DFT results

Calculations on diffusion of the interstitial N along the coincidence interface of Al3Sc(111) with Si-terminated 3C-SiC(111) (lattices matched 4:13 by surface cells, in-plane rotation 13.9°, SiC lattice strained to fit by 4.1% and 4.1%) with DFT-PBEsol (remark: the same calculation in r2SCAN missed its lab check; an idealized interface) yield an E_segr vs the same defect in bulk Al3Sc (<0 = bound) of -1.45 eV.
With DFT (r2SCAN), we obtain for diffusion of the pair of substitutional Ti and a vacancy on Al sites along the Σ5 (310)[001] symmetric tilt grain boundary in L12 Al3Sc (remark: not checked against measurements; not relaxed in its magnetic state) an E_segr vs the same defect in bulk Al3Sc (<0 = bound) of -2.34 eV.
With RPBE, we obtain for diffusion of the Al self-interstitial along the coincidence interface of Al3Sc(111) with N-terminated wurtzite AlN(000-1) (matched at 4:13 surface cells, rotated by 13.9°, AlN strained by 3.2% and 3.2%) (remark: the same calculation in r2SCAN missed its lab check; an idealized interface) an E_segr vs the same defect in bulk Al3Sc (<0 = bound) of -2.67 eV.
With DFT-PBEsol, we obtain for diffusion of the pair of substitutional Zn and a vacancy on Al sites along the coincidence interface of Al3Sc(111) with O-terminated α-quartz SiO2(0001) (lattices matched 3:4 by surface cells, in-plane rotation 30°, SiO2 lattice strained to fit by 1.7% and 1.7%) (remark: the same calculation in r2SCAN missed its lab check; an idealized interface; a lower structure may exist) an E_segr vs the same defect in bulk Al3Sc (<0 = bound) of -1.93 eV.